Calculated properties

Within GFN1-xTB (tight binding), hexagonal As3 B5 Ga1 N3 [P-6m2] (remark: doubtful: it relaxed to a cell whose proportions differ from the given one's by over 8%) is found to have an average volume per atom of 12.8 Å3/atom.

NbPb2C2Sn [Imm2] (at 3 GPa) was studied in r2SCAN meta-GGA, where its average volume per atom equals 19.8 Å3/atom.

Within PET-MAD-S 1.6 (machine-learned potential), Sc4CN3 [Pm-3m] is found to have an average volume per atom of 11.6 Å3/atom.

orthorhombic N2 O1 Ta1 Ti1 [Fmmm] was studied in optB88-vdW, where its average volume per atom equals 11.6 Å3/atom.